Simulation summary

Cu(111) (bare) versus SiOCH, represented by methylated amorphous SiO2 with 2.8 Si–CH3 and 1.4 OH per nm², initial uptake of RuO4 after the inhibitor acetylacetone (enol) (100 Pa; a full layer wherever it stays), P_prec = 10 Pa
functional: transition-state theory on optB88-vdW//r2SCAN+rVV10 (no better than guessing on published processes)
remark: r2SCAN+rVV10 missed its lab check on sticking probabilities; first steps on ideal surfaces, not a film's selectivity; one patch of a glass that a learned potential made; the slab may have a lower form; this approach missed its lab check on selectivity; uptake on Cu(111) may be too high; uptake on SiOCH may be too low
base-10 logarithm of the uptake rate on Cu(111) relative to SiOCH at 150 °C: 12.0
base-10 logarithm of the uptake rate on Cu(111) relative to SiOCH at 250 °C: 10.5
base-10 logarithm of the uptake rate on Cu(111) relative to SiOCH at 350 °C: 9.5